First-principles data

interstitial-type O defect near the boundary of non-crystalline HfO2 on non-crystalline InGa3Zn2O8, site 0.1 Å deep on the a-HfO2 side of interface 2, coordination 1 Hf + 2 O for q = +2, 2 Hf + 1 In for q = -2 by HSE06 (remark: one site in one model; this method missed its lab check) → isotropic O-17 hyperfine coupling of the atom with the most spin (charge state -1) -57.9 MHz
HI* → H* + I* on Al-terminated Ni2Al3(10-11) by RPBE//rev-vdW-DF2 (remark: the saddle is mainly another motion than the bond's breaking) → activation barrier from the adsorbed reactant 0.05 eV, energy of the transition state relative to the gas-phase reactant -0.01 eV
monoclinic HfO2 (P21/c), Ba on Hf's site next to interstitial H, net spin 0 μB at charge +1 and 1 μB at charge 0 by HSE06 (remark: one charge is never the lowest (negative U); the host also self-traps holes; from an extrapolated curve; such barriers missed their lab check, and real ones can be far lower) → classical capture barrier from the configuration-coordinate curves (hole capture at charge 0) 0.18 eV, Marcus capture barrier (hole capture at charge 0) 0.25 eV
Zn adatom at a close-packed Ag(100) step by r²SCAN+rVV10 → distance to the nearest Ag atom (at the step's foot) 2.60 Å, Bader charge (at the step's foot) 0.21 e, magnitude of its Hirshfeld spin moment (at the step's foot) 0.00 μB
bare RuAl (110) substrate, N atom (bonded to 2 H and C, and to Ru of the surface) of intact adsorbed EtNH2, adsorbate coverage of 1.00 per nm² by r²SCAN+rVV10 → bond length N-H 1.02 Å, bond length N-C 1.48 Å, bond length N-Ru (to the surface) 2.23 Å, height above the adsorbate-free surface's top heavy atom 2.4 Å
Ni(CH2CHCH2)2 adsorbed on Ni/Si-terminated NiSi(111) precovered with 5.2 I per nm², 1.16 nm² cell by optB88-vdW//rev-vdW-DF2 (remark: the same calculation in rev-vdW-DF2 missed its lab check on clean surfaces; the layer rearranges into a higher form than its reference, and a lower one may exist) → adsorption energy (negative if bound) -0.85 eV, change in adsorption energy from the clean surface (positive if weaker) 2.40 eV
SiH3N(CH3)2 adsorbed on Si-terminated TaSi2(10-12) precovered with 11.8 Si per nm², 1.53 nm² cell by RPBE//rev-vdW-DF2 (remark: the same calculation in rev-vdW-DF2 missed its lab check on clean surfaces; an adsorbed state may be short-lived; it binds differently on the clean surface) → change in adsorption energy from the clean surface (positive if weaker) 0.41 eV
the reaction Rh(EtCp)* + H* → Rh* + EtCpH* on Rh(100), EtCpH: 1-ethylcyclopentadiene by r²SCAN+rVV10//rev-vdW-DF2 (remark: the same calculation in rev-vdW-DF2 missed its lab check; the path may rise further; only an estimate, as no saddle converged) → activation barrier from the separately adsorbed reactants 1.96 eV
a-Ga2O3, O atom (bonded to 3 Ga at 1.81 to 2.03 Å), quenched structure 7, no defects by LAK on r²SCAN geometries (remark: such values missed their lab check; a learned potential made the glass) → quadrupole coupling C_Q of ¹⁷O 5.83 MHz
Ti2AlN (P6_3/mmc, #194), F bound to the Ti vacancy by PBEsol on rescaled r²SCAN geometries (remark: not checked against measurements) → log10 of the vacancies per host atom needed to trap half of the F (100 °C) -13.0, log10 of the vacancies per host atom needed to trap half of the F (400 °C) -7.5, log10 of the vacancies per host atom needed to trap half of the F (800 °C) -4.9
Ru2Al3 (I4/mmm, #139), free-standing (110) nanofilm (thickness 0.22 nm), 1 monolayer by PBEsol on rescaled r²SCAN geometries (remark: not checked against measurements) → excess energy over the bulk crystal (0 K) 1.797 eV/atom, excess energy per nominal surface area (0 K) 2.32 J/m²
Mo/o-HfO2/Mo stack in short circuit ((001)-oriented Pca2_1 film, (110)-oriented metal), 8 cation planes thick, bcc Mo strained to fit the film, abrupt single-domain model, polarization counted from cubic fluorite, with 1 O added for each outermost cation at its top interface, polarized away from the top interface by LDA on r²SCAN+rVV10 geometries (remark: not checked against measurements) → out-of-plane electric field in the film (negative if it opposes the polarization) 0.2 MV/cm
exchange reaction ScHBr2(g) + BH3(g) → ScH2Br(g) + BH2Br(g) by collision-limit rate theory on PW6B95-D3(BJ)//ωB97X-D3(BJ) (remark: not checked against measurements; no saddle was found, and the real rate may be far lower; the pair may be trapped as a complex) → log10 of an upper bound on the rate constant in cm³ molecule⁻¹ s⁻¹ (100 °C, high-pressure limit) -28.3, log10 of an upper bound on the rate constant in cm³ molecule⁻¹ s⁻¹ (200 °C, high-pressure limit) -24.0, log10 of an upper bound on the rate constant in cm³ molecule⁻¹ s⁻¹ (300 °C, high-pressure limit) -21.3, log10 of an upper bound on the rate constant in cm³ molecule⁻¹ s⁻¹ (400 °C, high-pressure limit) -19.3
alpha-Al2O3, F_O–F_O pair, charge -1, spin 1/2, about C1 symmetry, nucleus: Al with 5 O at 1.89 to 2.07 Å, 2.61 Å from the atom with the most spin by DD-PBE0 on HSE06 geometries (remark: this charge is never the stable one; the isotropic part lacks core polarization) → isotropic ²⁷Al hyperfine coupling a 596 MHz, axial ²⁷Al hyperfine coupling b (A∥ = a + 2b) 19.9 MHz
Mg3Pt (P6_3cm, #185), at the r2SCAN equilibrium geometry by r2SCAN → mean Fermi velocity 6.66 ×10⁵ m/s
clean GaSb(110), reaction Al (adatom) + Ga (top layer) → Al (top layer) + Ga (adatom) (incorporation of an adatom), 1.58 nm² cell by r²SCAN+rVV10 → Bader charge of the Al atom (as an adatom) 0.86 e, Bader charge of the Al atom (in the top layer) 1.48 e
cubic Y2O3 (Ia-3), Cu on Y's site, charge -1, spin 1/2, on the Y site with 6 O at a mean 2.28 Å, about C1 symmetry, nucleus: Y with 6 O at 2.24 to 2.37 Å, 3.33 Å from the atom with the most spin by PBEsol on HSE06 geometries → net spin on the atom (in its Voronoi cell) -0.001 electrons
polar orthorhombic (Pca21) HfO2 with N on 3.12% of the anion sites and compensating vacancies on 1.56% of the O sites, (111) film at -2% biaxial strain, Hf32O61N2 cell, uniform polarization reversal with oxygen crossing the cation planes, through Pbcm by HSE06 on r²SCAN+rVV10 geometries → calculated band gap (at the transition state) 4.20 eV
Cu_Al substitutional defect at the RuAl(110)/Ti(0001) coincidence-lattice interface, one impurity atom per 1.26 nm², near-coincidence match of 10:18 surface cells, in-plane rotation 5.3°, misfit accommodated by straining the titanium -2.2% and -4.2% by r2SCAN (remark: not checked against measurements; an idealized interface, with no sites tried inside the Ti; a lower structure may exist; a lower, rearranged form isn't counted; the conductor would break within itself first) → free-surface segregation energy from a substitutional site in bulk RuAl (negative if bound) (solute on the Ti fracture surface) 1.07 eV
CF3CHCF3 + F⁻ channel of DEA to gaseous CF3CHFCF3, parent molecule: 1,1,1,2,3,3,3-heptafluoropropane by CCSD(T)//ωB97X-D3(BJ) (remark: not checked against measurements) → thermochemical threshold energy at 0 K 1.31 eV
bare Mo(110), O atom (bonded to C; one of 3 alike) of intact adsorbed Cr(CO)6, coverage 0.89 per nm² by PBEsol ΔSCF on r²SCAN+rVV10 geometries (remark: not checked against measurements; a charge-transfer final state, so the main line may lie higher) → core-level O 1s binding-energy shift (relative to O bonded to C in gaseous Cr(CO)6, after adding the adsorbate-free surface's work function) -2.39 eV
InGaZnO4 in a low-density amorphous state at 5.24 g/cm³, O atom (of those within 4 Å) whose 1s level changes most at an O vacancy (charge +2) by LAK ΔSCF on r²SCAN geometries (remark: not checked against measurements; a learned potential made the glass; without the cell's charged background, about 0.2 eV higher per unit of positive charge; some sites aren't minima in HSE06; most sites include a lasting rearrangement of the glass) → core-level O 1s binding-energy shift (relative to its element's mean in the defect-free film, mean over the 4 sites where it's bonded to 2 In and 1 Zn) -0.20 eV
aqueous In-O scission with the HF/H3O⁺ pair as the etchant (InF2(H2O)-OIn(OH)2(H2O) cluster for In2O3), extra explicit H2O: 3, etchant: 1 mol/L, preassociated, pathway: metal binds incoming ligand first by PBE0-D3(BJ)/SMD//B3LYP-D4 (remark: this method missed its lab check; the change with temperature is unreliable; the metal has fewer neighbors than in many solids, so may react far more easily than its film; the metal may hold too few waters; ωB97M-V's barriers on metals are below measured ones; forms with a further bridge, which can be much lower, were left out) → log10 of the Eyring rate per bond in s⁻¹ (80 °C, 1 mol/L of preassociated etchant) 5.1
amorphous indium zinc oxide with an atomic In:Zn ratio of 1:1, Zn atom (bonded to 4 O; 2.82 Å from the defect) at interstitial H (charge -1; as a hydroxyl; nearest metals Zn at 2.4 Å, Zn at 2.5 Å, Zn at 2.8 Å, Zn at 2.8 Å and Zn at 2.8 Å) by HSE06 on r²SCAN geometries (remark: such values missed their lab check; a learned potential made the glass; it may ionize in a larger cell; metals trap two of the electrons, and in HSE06 such forms are almost never as stable as charge +1) → quadrupole coupling C_Q of ⁶⁷Zn 26.5 MHz